Calculated properties

HSE06+D3(BJ)//r2SCAN+rVV10 gives a 2-atom In cluster on hydroxylated monoclinic HfO2(-111), with 2.3 terminal OH and 2.3 bridging OH per nm² (lowest form found, unreacted with the surface) (remark: the same calculation in r2SCAN+rVV10 missed its lab check) a binding energy per atom against isolated adatoms (positive if bound) of 0.16 eV, an energy to detach one atom as an isolated adatom of 0.32 eV and a binding energy per atom against free atoms (positive if bound) of 1.68 eV. DFT-HSE06 predicts that a Mg–P defect pair (Mg_In–P_In) in InP (in its lowest form at each charge) has a change in formation energy at a hydrostatic volume change of -1.5% (charge -1, Fermi level at the valence band top) of -104 meV, a change in formation energy at -2% biaxial strain in the (001) plane in the most favourable orientation (charge -1, Fermi level at the valence band top) of -225 meV, a change in formation energy at -1% strain under uniaxial stress along [110] in the most favourable orientation (charge -1, Fermi level at the valence band top) of -118 meV and a change in formation energy at +1% strain under uniaxial stress along [110] in the most favourable orientation (charge -1, Fermi level at the valence band top) of -40 meV. r2SCAN+rVV10 gives a single Na adatom on monolayer 1T-ZrS2 (remark: this method missed its lab check on barriers; may depend on the cell and k-mesh) a hopping diffusion barrier in the easiest direction of 0.145 eV. HISS gives Re on In's site in bixbyite In2O3 in Ia-3 (on the In site with 6 O neighbours at a mean 2.18 Å, net spin 2 μB at charge +2 and 3 μB at charge +1, in a metastable form at charge +2) (remark: the host also self-traps holes; such values missed their lab check) a vertical emission energy if radiative (hole capture at charge +1) of 1.08 eV and a vertical photoionization energy (hole release from charge +2) of 3.18 eV. DFT-HSE06 gives N on Ge's site next to Si on Ge's site in diamond-cubic Ge in Fd-3m (at the measured lattice, charge 0, spin 1/2, about Cs symmetry, nucleus: Ge with 3 Ge at 2.44 to 2.45 Å, with the most spin) a net spin on the atom (in its Voronoi cell) of 0.481 electrons, a net s spin on the atom (in its PAW sphere) of 0.047 electrons, a net p spin on the atom (in its PAW sphere) of 0.223 electrons and a net d spin on the atom (in its PAW sphere) of -0.001 electrons. ωB97M-V/SMD//B3LYP-D4 predicts that TS-1 of Si-Si bond breaking by the OH⁻ anion in the silicon model cluster SiH2(SiH3)-SiH3 in aqueous solution (no further explicit waters, etchant at 1 mol/L, associative path; at this point: Si-O forms) has a Si-Si Wiberg bond order (bond to the leaving group) of 1, an intrinsic atomic orbital charge on the central Si of 0.21 e, an intrinsic atomic orbital charge on the leaving Si of 0.40 e and a Si-O Wiberg bond order (forming bond) of 0.04. rev-vdW-DF2//r2SCAN+rVV10 gives the reaction O-SiH3* + tBuOH → O-SiH2(OtBu)* + H2 (co-reactant's ligand exchange; following O-H* + SiH3(NiPr2) → O-SiH3* + HNiPr2; the grafted Si is bonded to one O of the surface) on (101)-oriented alpha-cristobalite SiO2 with a silanol number of 4.9 OH/nm2 (all single silanols) (1.63 nm² cell) (remark: r2SCAN+rVV10 missed its lab check on barriers; a higher saddle may lie on the way) an activation barrier (from the adsorbed state) of 1.53 eV, a transition-state energy (relative to the separated reactants) of 0.61 eV and a reverse barrier (from the adsorbed products) of 1.99 eV. r2SCAN with semicore states predicts that a Zn atom (bonded to 4 O at 1.91 to 2.03 Å) in amorphous In-Ga-Zn oxide (In:Ga:Zn = 5:1:6) (defect-free, quenched sample 6) (remark: such values missed their lab check; a learned potential made the glass) has a quadrupole coupling C_Q of ⁶⁷Zn of 31.8 MHz. DFT-HSE06 predicts that a Si–vacancy defect pair (Si_Ga–V_P) in GaP (charge +1, spin 1/2, about Cs symmetry, nucleus: Ga with 4 P at 2.35 to 2.39 Å, 3.91 Å from the atom with the most spin, mean of 2 alike) (remark: this charge is never the stable one; the isotropic part lacks core polarization) has an isotropic ⁶⁹Ga hyperfine coupling a of 80.5 MHz and an axial ⁶⁹Ga hyperfine coupling b (A∥ = a + 2b) of 7.27 MHz. DFT-PBEsol predicts that randomly located oxygen interstitial defects (O_i) in ZrSi2 in Cmcm (5.9 per 100 lattice sites) has a root-mean-square displacement of the atoms from their lattice sites of 0.15 Å, a largest principal strain against the perfect crystal at equal volume (in any cell, uncertain by up to 2 points) of 1.5 %, a mean number of Si neighbors of an interstitial of 2.2 and a mean number of Zr neighbors of an interstitial of 2. transition-state theory with Eckart tunneling on PW6B95-D3(BJ)//ωB97X-D3(BJ) gives the gas-phase reaction Hf(CH3O)(MeCp)2(CH3) + SiH3NHSiH3 → Hf(N(SiH3)2)(CH3O)(MeCp)2 + CH4 (second reactant: a molecular model of an imide bridge; surface modeled: silicon nitride) (remark: not checked against measurements) a log10 of the rate constant in cm³ molecule⁻¹ s⁻¹ (100 °C, high-pressure limit) of -25.9, a log10 of the rate constant in cm³ molecule⁻¹ s⁻¹ (200 °C, high-pressure limit) of -24.1, a log10 of the rate constant in cm³ molecule⁻¹ s⁻¹ (300 °C, high-pressure limit) of -22.8 and a log10 of the rate constant in cm³ molecule⁻¹ s⁻¹ (400 °C, high-pressure limit) of -21.8. rev-vdW-DF2 gives the elementary step AlI* → Al* + I* on the mixed Al/Rh-terminated RhAl(110) surface bearing 8.9 pre-adsorbed O per nm² (1.01 nm² cell) (remark: this method missed its lab check on clean surfaces' barriers; the surface itself rearranges; may include a further rebuilding of the surface) an activation barrier from the adsorbed reactant of 0.82 eV, a reverse activation barrier from the separately adsorbed products of 0.83 eV and an energy of the transition state less that on the clean surface, both relative to the gas of -0.60 eV. DFT-r2SCAN gives Ag in an interstitial position (Ag_i) in ordered Ga0.875Al0.125As in F-43m (an ordered alloy) a distance from the Ag atom to its nearest neighbour, Al (charge +1) of 2.59 Å. RPBE//r2SCAN+rVV10 predicts that the reaction Al* + F* + HBr(g) → AlBr* + HF(g) at a top Al atom (originally bonded to 6 F) on 6-fold site of α-AlF3(01-12) (1.92 nm² cell) (remark: not checked against measurements) has a reaction energy of the ligand's uptake of 0.48 eV. binary-encounter-Bethe (BEB) theory on G0W0 levels//ωB97X-D3(BJ) gives gaseous BiO (name: bismuth monoxide) (remark: not checked against measurements) a total electron-impact ionization cross section at 50 eV of 6.63 Å², a total electron-impact ionization cross section at 70 eV of 6.76 Å², a total electron-impact ionization cross section at 100 eV of 6.41 Å², a total electron-impact ionization cross section at 200 eV of 4.95 Å², a total electron-impact ionization cross section at 500 eV of 2.85 Å² and a total electron-impact ionization cross section at 1000 eV of 1.71 Å². rev-vdW-DF2 predicts that the reaction Ir(EtCp)(chd)* → Ir(EtCp)* + chd* on Ir(111) precovered with 5.6 CO per nm² (1.61 nm² cell, chd: 1,3-cyclohexadiene) (remark: this method missed its lab check on clean surfaces' barriers; the barrier may be too high, as the path starts above the reactants' lowest state; any barrier to entering the layer is left out; DFT didn't follow the whole path) has an energy of the transition state relative to the gas-phase reactant of 0.13 eV. DFT-HSE06 gives a La–N defect pair (La_Zr–N_O) in baddeleyite (ZrO2) (charge +1, spin 1/2, on the O site with 3 Zr at a mean 2.09 Å, about C1 symmetry, nucleus: Zr with 7 O at 2.04 to 2.31 Å, 3.15 Å from the atom with the most spin) a quadrupole coupling eQVzz/h of ⁹¹Zr of -37.2 MHz, a field-gradient asymmetry η of 0.69, a net spin on the atom (in its Voronoi cell) of 0.011 electrons, a net s spin on the atom (in its PAW sphere) of 0.002 electrons, a net p spin on the atom (in its PAW sphere) of 0.001 electrons and a net d spin on the atom (in its PAW sphere) of 0.006 electrons. DFT-r2SCAN gives Co in place of Si at the coincidence-lattice heterointerface of C54 TiSi2(001) and Si-terminated 3C-SiC(111) (one solute atom per 0.59 nm², matched at 3:7 surface cells, rotated by 10.7°, SiC strained by 1.6% and 1%, with a the shortest axis and c the longest) (remark: this method missed its lab check; an idealized interface, with no sites tried inside the SiC) a Rice-Wang change in the work of separation per solute atom (negative if embrittling) (solute on the TiSi2 fracture surface) of 0.09 eV and a change in the work of separation per area (solute on the TiSi2 fracture surface) of 0.02 J/m². PBEsol on HSE06 geometries predicts that Li on Ga's site next to Sc on Ga's site in wurtzite GaN in P63mc (charge 0, spin 1, about Cs symmetry, nucleus: Ga with 4 N at 1.89 to 1.97 Å, 3.29 Å from the atom with the most spin, mean of 2 alike) has a quadrupole coupling eQVzz/h of ⁶⁹Ga of -13.3 MHz and a net spin on the atom (in its Voronoi cell) of 0.000 electrons. DFT-r2SCAN predicts that an O atom (of a hydroxyl; neighbours Ga at 1.89 Å (which has 4 O), Zn at 2.03 Å (4 O); H at 0.969 Å; 0.97 Å from the defect) at interstitial H (charge -1; as a hydroxyl; nearest metals Ga at 2.5 Å, Zn at 2.6 Å, Ga at 2.7 Å, Zn at 2.7 Å and Zn at 2.7 Å) in amorphous Ga-Zn-O with Ga:Zn = 1:2 (remark: not checked against measurements; a learned potential made the glass; metals trap two of the electrons, and in HSE06 such forms are almost never as stable as charge +1; without the cell's charged background, about 0.2 eV higher per unit of positive charge; with the core hole its sign may differ) has an initial-state O 1s binding-energy shift (relative to its element's mean in the defect-free film) of 0.62 eV and an initial-state O 1s binding-energy shift (relative to the same atom without the defect) of 1.11 eV. HSE06-D3(BJ)//r2SCAN+rVV10 with a CCSD(T) cluster correction predicts that the etch step (*Si)Si(OH)3 + H2O(g) + NH3(g) → *SiH + NH3(g) + Si(OH)4(g) (H2O breaking the last Si-Si back bond, with NH3 as the proton's relay; once the site has reacted with 2 H2O) on hydrogen-terminated silicon (110) with one Si-H bond per top-layer atom (1.25 nm² cell) (remark: not checked against measurements) has a co-adsorption energy of both molecules before reaction (negative if bound) of -0.93 eV. binary-encounter-Bethe (BEB) theory on G0W0 levels//ωB97X-D3(BJ) gives gaseous SiHClBr (name: bromochlorosilyl radical) (remark: not checked against measurements) an electron-impact ionization rate coefficient (Maxwellian electrons, kT = 2 eV) of 3.4e-16 m³/s, an electron-impact ionization rate coefficient (Maxwellian electrons, kT = 3 eV) of 2.8e-15 m³/s, an electron-impact ionization rate coefficient (Maxwellian electrons, kT = 5 eV) of 1.8e-14 m³/s and an electron-impact ionization rate coefficient (Maxwellian electrons, kT = 10 eV) of 8.8e-14 m³/s. TASK on r2SCAN geometries gives Zn2SnO4 (P4122) with 25% of the Sn sites occupied by W (3.1×10²¹ cm⁻³) (periodic array of neutral dopants, at the undoped r2SCAN lattice, no spin-orbit coupling) (remark: not checked against measurements) a band velocity relative to the undoped band's (corrected for the array's band folding, conduction band, at the level that one electron per dopant would reach) of 0.98, a spectral weight kept by the unfolded band (conduction band, at the level that one electron per dopant would reach) of 86 %, a share of the band on W (conduction band, at the level that one electron per dopant would reach) of 4.3 % and a share of the band on the replaced atom before doping (conduction band, at the level that one electron per dopant would reach) of 6.4 %. rev-vdW-DF2 predicts that the reaction 2 MoOCl4(g) + 2/3 Si3H8(g) → MoSi2(s) + MoO2Cl2(g) + 3 Cl2(g) + 8/3 H2(g) (remark: this method missed its lab check, putting depositions too far uphill) has an electronic reaction energy of 4.33 eV, a reaction free energy with each gas at 1 bar (200 °C) of 2.04 eV, a reaction free energy with each gas at 1 bar (300 °C) of 1.61 eV and a reaction free energy with each gas at 1 bar (400 °C) of 1.17 eV. ωB97M-V/SMD//B3LYP-D4 gives the transition state in the aqueous oxidation of the Ge-H bond of GeH(SiH3)2-H (a cluster model of SiGe) by H2SO5 (3 further explicit waters, etchant at 1 mol/L, its parts already together, one-step oxidation; at this point: Ge-O forms, H-O forms, Ge-H breaks, O-O breaks and H transfer) (remark: probably too high, as this functional overestimates saddles with a long O-O bond) a Ge-H Wiberg bond order (bond to the leaving group) of 0.69, an intrinsic atomic orbital charge on the central Ge of 0.09 e, an intrinsic atomic orbital charge on the leaving H of 0.01 e and a Ge-O Wiberg bond order (forming bond) of 0.11. DFT-HSE06 gives an O vacancy near the interface of monoclinic ZrO2 with its (001) face on amorphous SiO2 (4.6 Å into the amorphous SiO2 from interface 2, at a site bonded to 2 Si) (remark: one site in one model; a metastable level; not converged with the cell's size; this method missed its lab check) a vertical level above valence band of monoclinic ZrO2 (charge +2 to +1) of 5.34 eV, a relaxation energy after the vertical transition (charge +2 to +1) of 2.25 eV, a vertical level above valence band of monoclinic ZrO2 (charge +1 to +2) of 0.78 eV, a relaxation energy after the vertical transition (charge +1 to +2) of 2.31 eV and a mass-weighted displacement ΔQ between the charge states (+2/+1) of 4.1 amu^½ Å. r2SCAN+rVV10 with HSE06 band edges predicts that Sn on Sb's site in stibnite Sb2S3 in Pnma (on the 4c site with 5 S neighbours at a mean 2.70 Å) (remark: this method missed its lab check) has a transition level above valence band (+1/-1) of 0.66 eV and a transition level below conduction band (+1/-1) of 1.17 eV. PBE0-D3(BJ)/SMD//B3LYP-D4 predicts that the oxidation by aqueous H2SO5 of the Si-Si bond at a (100)-like Si(OH)2-Si edge site of the H-terminated Si10 cage model of silicon (3 further explicit waters, etchant at 1 mol/L, its parts already together, multistep oxidation) (remark: this method missed its lab check) has a Gibbs energy of the reactant complex relative to the separated reactants (25 °C) of 10.7 kJ/mol, a Gibbs energy of the first transition state relative to the separated reactants (Si-O forms and H transfer, 25 °C) of 71.7 kJ/mol, a Gibbs energy of the intermediate relative to the separated reactants (adduct, 25 °C) of 49.1 kJ/mol, a Gibbs energy of the second transition state relative to the separated reactants (Si-O forms, Si-Si breaks, O-O breaks and 2 H transfers, 25 °C) of 71.0 kJ/mol and a Gibbs energy of the product complex relative to the separated reactants (25 °C) of -488.6 kJ/mol. DFT-r2SCAN predicts that a Ga atom (bonded to 4 O; 3.57 Å from the defect) at an O vacancy holding two H (charge +2; as one H on metal and a hydroxyl; the missing O was bonded to 2 Ga and 1 Zn; nearest metals Ga at 1.7 Å, Zn at 2.0 Å, Ga at 2.5 Å, Zn at 2.9 Å and Ga at 3.1 Å) in amorphous Ga-Zn-O with Ga:Zn = 2:1 (remark: such values missed their lab check; a learned potential made the glass; includes a lasting rearrangement of the glass) has a quadrupole coupling C_Q of ⁷¹Ga of 9.6 MHz and a field-gradient asymmetry η of 0.46. r2SCAN+rVV10 predicts that the etch step (*N)3SiF + HF(g) + HF(g) → (*N)2SiF2 + *NH + HF(g) (HF breaking the Si-N back bond, with a second HF as the proton's relay) on a-Si3N4 surface model with 4.3 NH2 sites and 4.3 NH sites per nm² (at the Si that starts bonded to F at 1.61, N at 1.74, N at 1.74 and N at 1.75 Å, whose 1.74 Å bond breaks, 1.16 nm² cell) (remark: one patch of a glass that a learned potential made; one site of one small amorphous model; the surface is metastable, as it has a lower form) has a zero-point correction to the transition-state energy (relative to the separated reactants) of 0.18 eV. RPBE//rev-vdW-DF2 gives the reaction 1/11 Mo5Si3(s) + MoI4(g) → 16/11 MoI2(s) + 3/11 SiI4(g) (remark: this method missed its lab check, putting depositions too far uphill) an electronic reaction energy of -0.81 eV, a reaction free energy with each gas at 1 bar (200 °C) of 0.10 eV, a reaction free energy with each gas at 1 bar (300 °C) of 0.27 eV and a reaction free energy with each gas at 1 bar (400 °C) of 0.45 eV. DFT-HSE06 gives a C–Si defect pair (C_O–Si_Hf) in ordered Hf0.5Zr0.5O2 in Pc (polar orthorhombic phase, Hf and Zr in alternate (001) planes, charge +1, spin 1/2, on the O site with 2 Hf and 1 Zr at a mean 2.11 Å, about C1 symmetry, nucleus: Zr with 7 O at 2.02 to 2.87 Å and 1 C at 2.45 Å, 2.45 Å from the atom with the most spin) (remark: the sign means little, as η is near 1) a quadrupole coupling eQVzz/h of ⁹¹Zr of 31.3 MHz and a field-gradient asymmetry η of 0.92.